Simulation summary

HfWN2 [P-3m1], (10-10) surface, 7.6 Å film
functional: GGA-PBEsol
DOS within ~0.2 eV of EF: 0.286 states/eV per atom

MnP-type NiSi [Pnma], (100) facet, 10.3 Å film
functional: AM05
DOS within ~0.2 eV of EF: 0.412 states/eV per atom